Q: What does DFT (r2SCAN) give for the (100) facet of MgPdSn [#62]?
A: The work function Φ is 3.60 eV.

Q: What does vdW-DF3-opt2 give for Cs₂Cl [#123]?
A: The calculated density is 2.79 g/cm^3, the decomposition energy (negative if stable) is 41 meV atom⁻¹ and the electronic DOS g(EF) is 0.42 per eV per atom.

Q: What does r2SCAN+rVV10 give for the (001) facet of Cs₂MgSnTe₄ [#15]?
A: The E_surf is 0.21 J m⁻².

Task: estimate the DFT (r2SCAN) result for BaZn₃O₄ [#36].
Answer: hydrostatic piezoelectric strain constant 20.5 pC/N, minimum principal piezoelectric strain coefficient for a field along the polar axis -18.1 pC/N, largest shear piezoelectric strain constant 50.0 pC/N and k²_max (thickness-shear mode) 37.3 %